DFT results

[PBE+D3] trigonal Te, uniaxial [11-20] strain of -1%: energy difference ΔE with respect to the unstrained lattice = 0.324 meV/atom, σ_uniaxial (tensile > 0) = -0.314 GPa
[PET-OMat-S+D3(BJ) (machine-learned potential)] YIn2GaO6 (space group R3), +2% axial strain along [1-100] at fixed cross-section: energy difference ΔE with respect to the unstrained lattice = 3.942 meV/atom, σ_uniaxial (tensile > 0) = 5.045 GPa
[PET-OMAD-S (machine-learned potential)] RuPdNi2Si4 (space group Pm), uniaxial [010] strain of +1.5%: energy difference ΔE with respect to the unstrained lattice = 0.807 meV/atom, σ_uniaxial (tensile > 0) = 1.261 GPa
[MACE-MPA-0 (machine-learned potential)] Sn3Ge3Si4 (space group Imm2), +1.5% biaxial strain in the (001) plane: energy difference ΔE with respect to the unstrained lattice = 2.446 meV/atom, average of the two in-plane principal stresses (tension taken as positive) = 1.013 GPa
[PET-MAD-S 1.6 (machine-learned potential)] InCu3O2 (space group P2), +2.4% biaxial strain in the (001) plane: energy difference ΔE with respect to the unstrained lattice = 2.310 meV/atom, average of the two in-plane principal stresses (tension taken as positive) = 1.018 GPa
[LDA] BiSbS3, 2D sheet, uniaxial strain εyy = -0.75%, y in-plane and ⊥ shortest lattice vector: energy difference ΔE with respect to the unstrained lattice = 0.354 meV/atom, uniaxial stress (tension positive) = -0.577 N/m
[PET-MAD-S 1.6 (machine-learned potential)] K2TaCl6 (space group Fm-3m), uniaxial [110] strain of +2%: energy difference ΔE with respect to the unstrained lattice = 0.721 meV/atom, σ_uniaxial (tensile > 0) = 0.396 GPa
[PBE] SnSi9 (space group R3m), +2.25% shear strain between [11-20] and [0001]: energy difference ΔE with respect to the unstrained lattice = 1.524 meV/atom, shear stress component = 1.013 GPa
[Stillinger-Weber (force field)] Cd5S4Se (space group Imm2), +2.4% axial strain along [001] at fixed cross-section: energy difference ΔE with respect to the unstrained lattice = 4.532 meV/atom, σ_uniaxial (tensile > 0) = 2.371 GPa
[PET-OMAD-S (machine-learned potential)] ZrNb2MoN4 (space group P-3m1), +2% biaxial strain in the (11-20) plane, other dimensions held: energy difference ΔE with respect to the unstrained lattice = 19.08 meV/atom, average of the two in-plane principal stresses (tension taken as positive) = 13.51 GPa
[PBE] Ga4PAs3 (space group R3m), +0.5% equibiaxial strain in (0001): energy difference ΔE with respect to the unstrained lattice = 0.459 meV/atom, average of the two in-plane principal stresses (tension taken as positive) = 0.749 GPa
[MACE-MPA-0 (machine-learned potential)] TiV3O6 (space group R3), +0.5% biaxial strain in the (0001) plane: energy difference ΔE with respect to the unstrained lattice = 0.480 meV/atom, average of the two in-plane principal stresses (tension taken as positive) = 1.431 GPa
[PBEsol] SnCdSSe, 2D sheet, biaxially strained in plane by -1.6%: energy difference ΔE with respect to the unstrained lattice = 2.615 meV/atom, mean in-plane stress (σxx + σyy)/2 (negative in compression) = -0.476 N/m
[SevenNet-0 (machine-learned potential)] SnSi5Ge6 (space group Pmm2), uniaxial [010] strain of -1.5%: energy difference ΔE with respect to the unstrained lattice = 1.131 meV/atom, σ_uniaxial (tensile > 0) = -1.067 GPa
[PBE] wurtzite CdS, +0.75% equibiaxial strain in (0001): energy difference ΔE with respect to the unstrained lattice = 0.820 meV/atom, average of the two in-plane principal stresses (tension taken as positive) = 0.656 GPa
[PBE+D3(BJ)] Bi5SbSe4Te5 (space group Cm), +1.2% equibiaxial strain in (001): energy difference ΔE with respect to the unstrained lattice = 1.889 meV/atom, average of the two in-plane principal stresses (tension taken as positive) = 0.815 GPa
[PBE] NaSr2LaTi4O12 (space group P-42m), -1.6% equibiaxial strain in (001): energy difference ΔE with respect to the unstrained lattice = 6.104 meV/atom, average of the two in-plane principal stresses (tension taken as positive) = -4.983 GPa
[GFN1-xTB (tight binding)] Ga2SiO5 (space group Pnma), -3% equibiaxial strain in (010): energy difference ΔE with respect to the unstrained lattice = 13.02 meV/atom, average of the two in-plane principal stresses (tension taken as positive) = -5.873 GPa
[PBE] KScSTe (space group R3m), +0.75% uniaxial strain along [11-20]: energy difference ΔE with respect to the unstrained lattice = 0.270 meV/atom, σ_uniaxial (tensile > 0) = 0.451 GPa
[Stillinger-Weber (force field)] Zn2Hg2Se3Te (space group Pm), +2.4% axial strain along [100] at fixed cross-section: energy difference ΔE with respect to the unstrained lattice = 4.488 meV/atom, σ_uniaxial (tensile > 0) = 2.249 GPa
[r2SCAN] Cs2TiF6 (space group P-3m1), -2.4% uniaxial strain along [1-100]: energy difference ΔE with respect to the unstrained lattice = 1.406 meV/atom, σ_uniaxial (tensile > 0) = -0.865 GPa
[PET-OMAD-S+D3(BJ) (machine-learned potential)] monoclinic GaAlO3 (space group C2/m), +2.25% shear strain between [001] and [010]: energy difference ΔE with respect to the unstrained lattice = 0.940 meV/atom, shear stress component = 1.377 GPa
[EAM (force field)] AgCuAl2 (space group R3m), -1% equibiaxial strain in (11-20): energy difference ΔE with respect to the unstrained lattice = 1.639 meV/atom, average of the two in-plane principal stresses (tension taken as positive) = -1.684 GPa
[MACE-MPA-0 (machine-learned potential)] W3Re (space group Immm), uniaxial [001] strain of +1.5%: energy difference ΔE with respect to the unstrained lattice = 4.130 meV/atom, σ_uniaxial (tensile > 0) = 5.562 GPa
[r2SCAN] Ge2Si3 (space group C2/m), +2% biaxial strain parallel to (001), zero out-of-plane strain (remark: doubtful): energy difference ΔE with respect to the unstrained lattice = 10.40 meV/atom
[PW91] RbKCl2 (space group P4/mmm), uniaxial [100] strain of +1%: energy difference ΔE with respect to the unstrained lattice = 0.192 meV/atom, σ_uniaxial (tensile > 0) = 0.172 GPa
[EAM (force field)] Al (space group Fm-3m), +2% axial strain along [111] at fixed cross-section: energy difference ΔE with respect to the unstrained lattice = 2.490 meV/atom, σ_uniaxial (tensile > 0) = 2.434 GPa
[PBEsol] TaAs (space group I41md), +1.6% biaxial strain in the (001) plane, other dimensions held: energy difference ΔE with respect to the unstrained lattice = 12.02 meV/atom, average of the two in-plane principal stresses (tension taken as positive) = 6.970 GPa
[MACE-MPA-0 (machine-learned potential)] Pb3Ti2SnO9 (space group Cm), shear strain of +3% between the [001] and [010] directions: energy difference ΔE with respect to the unstrained lattice = 2.069 meV/atom, shear stress component = 1.722 GPa
[PET-OMAD-S (machine-learned potential)] Au5Ag2 (space group R-3m), +0.75% equibiaxial strain in (0001): energy difference ΔE with respect to the unstrained lattice = 0.938 meV/atom, average of the two in-plane principal stresses (tension taken as positive) = 1.161 GPa
[PET-OMat-S (machine-learned potential)] rhombohedral BaTiO3, uniaxial [0001] strain of +1%: energy difference ΔE with respect to the unstrained lattice = 0.763 meV/atom, σ_uniaxial (tensile > 0) = 1.790 GPa
[MACE-MPA-0 (machine-learned potential)] Sn4S3Se, 2D sheet, biaxially strained in plane by +1.5%: energy difference ΔE with respect to the unstrained lattice = 2.873 meV/atom, mean in-plane stress (σxx + σyy)/2 (negative in compression) = 1.302 N/m